Calculated properties

| compound | symmetry | case | method | lowest optical phonon at the zone centre (negative if imaginary) [cm⁻¹] |
|---|---|---|---|---|
| zircon-type lutetium orthovanadate | - | ε_[001] = +4.5%, uniaxial | r²SCAN | 87.95 |
| KLaRu2O6 | #38 | (001) plane strained biaxially by +3.6%, remaining dimensions unchanged | MACE-MPA-0 (machine-learned potential) | 75.43 |
| LiAg2Al | Fm-3m | - | PBE+D3 | 107.0 |
| gallium(II) selenide | - | atomically thin sheet | GGA-PBEsol | 53.56 |